Benchmark for BaOs4P12 skutterudite

Band gap. Calculations give 0.00 eV with DFT (PBE). In the lab it is 0 eV (filled skutterudite, a metal, no gap).